First-principles data

At the r2SCAN with HSE06 band edges level, La_i in LaBiO4 (C2/c, No. 15) (chemical potentials set by the host's decomposition products) (remark: further charges may be stable) shows a defect formation energy ΔHD,q (q = +3, EF = EV) of -0.60 eV and a defect formation energy ΔHD,q (q = +1, EF = EV) of 3.12 eV. At the r2SCAN with HSE06 band edges level, Ge_Ca in Ca2GeO4 (calcium orthogermanate) (Pnma, No. 62) (at (0, 0, 0), Wyckoff 4a) (remark: further charges may be stable) shows a zero-phonon line energy E_ZPL for capture of a hole by the defect with charge 0 of 2.76 eV, a reorganisation energy λ for hole capture by a centre of charge 0 of 1.39 eV, a mean phonon energy Eph for capture of a hole by the 0 charge state of 47 meV, a lower limit on the Huang–Rhys factor for hole capture by a center of charge 0 of 29.7, a classical hole capture barrier from the configuration coordinate diagram (initial charge 0) of 0.33 eV and a luminescence peak if a centre of charge 0 captures a hole radiatively of 1.36 eV.